DFT results

Task: estimate the r²SCAN result for MgZnO2 (Pmc21) with Sn on 3.12% of the Mg sites (6.6×10²⁰ cm⁻³) (ordered alloy, periodic array of neutral dopants, at the undoped r2SCAN lattice, no spin-orbit coupling) (remark: not checked against measurements).
Answer: calculated mean energy of the Sn s level in the gap above the valence band edge 1.55 eV, calculated Sn-s impurity band bottom relative to E$_V$ 1.45 eV, calculated upper limit of the Sn s impurity level in the bandgap, referenced to the VBM 1.58 eV, occupation of the in-gap Sn s state 100 % and share on Sn of the Sn s level in the gap 28 %